Computed values

Q: What does PET-MAD-S 1.6 (machine-learned potential) give for TaNb2N3 (R32)?
A: The average volume per atom is 11 Å³ per atom.